all-amorphous Al₂O₃-on-SiO₂ stack, O atom (bonded to 2 Si at 1.60 to 1.64 Å with an angle of 123°; 2.7 Å from the defect's centre; 2.3 Å into the amorphous SiO2 from the interface) at interstitial H (charge -1; 4.5 Å into the amorphous SiO2 from the interface) in a stack | HSE06 ΔSCF (remark: atoms' shifts narrowly missed their lab check; one small model of the interface; includes this model's interface dipole) | O 1s core-electron binding energy shift (ΔCEBE), zeroed at the interior average of the amorphous Al₂O₃ film without the defect -0.88 eV
ditantalum nitride (space group No. 162), Mo hopping between interstitial positions | optB86b-vdW on r²SCAN geometries (remark: not checked against measurements) | migration energy in the (001) plane 1.86 eV | migration barrier in all three dimensions 2.06 eV